We ran r2SCAN meta-GGA on NPtV3 (Pm-3m, #221) and found that its Poisson's ratio (Voigt–Reuss–Hill average) is 0.310, its longitudinal sound velocity v_l (polycrystalline) is 6.508 km/s, its polycrystalline shear wave velocity is 3.418 km/s and its Debye characteristic temperature from elastic data is 497.1 K.

When BNaS4Si (I-4, #82) is calculated with DFT (PBEsol) (remark: doubtful: two programs disagree under PBEsol), the Poisson's ratio (Voigt–Reuss–Hill average) is 0.300, the polycrystalline shear wave velocity is 2.978 km/s and the Debye characteristic temperature from elastic data is 365.5 K.

We ran vdW-DF2 on RbLiSO4 (F-43m) and found that its Poisson's ratio (Voigt–Reuss–Hill average) is 0.312, its longitudinal sound velocity v_l (polycrystalline) is 5.029 km/s, its polycrystalline shear wave velocity is 2.631 km/s and its Debye characteristic temperature from elastic data is 341.8 K.

When rock-salt LaP is calculated with PET-OMAD-S (machine-learned potential), the Poisson's ratio (Voigt–Reuss–Hill average) is 0.366, the longitudinal sound velocity v_l (polycrystalline) is 4.153 km/s, the polycrystalline shear wave velocity is 1.907 km/s and the Debye characteristic temperature from elastic data is 213.4 K.

We ran HSE06 hybrid DFT on TaNb6Pd (Pm-3) and found that its Poisson's ratio (Voigt–Reuss–Hill average) is 0.362, its longitudinal sound velocity v_l (polycrystalline) is 5.258 km/s, its polycrystalline shear wave velocity is 2.445 km/s and its Debye characteristic temperature from elastic data is 314.3 K.

When NSnV3 (Pm-3m, #221) is calculated with r2SCAN meta-GGA, the Poisson's ratio (Voigt–Reuss–Hill average) is 0.325, the longitudinal sound velocity v_l (polycrystalline) is 6.651 km/s, the polycrystalline shear wave velocity is 3.388 km/s and the Debye characteristic temperature from elastic data is 481.7 K.

When AsLiMgPt (F-43m, #216) is calculated with r2SCAN meta-GGA, the Poisson's ratio (Voigt–Reuss–Hill average) is 0.381.

We ran DFT (PBEsol) on CdGaZr6 (Pm-3, #200) and found that its Poisson's ratio (Voigt–Reuss–Hill average) is 0.262, its longitudinal sound velocity v_l (polycrystalline) is 5.101 km/s, its polycrystalline shear wave velocity is 2.899 km/s and its Debye characteristic temperature from elastic data is 349.9 K.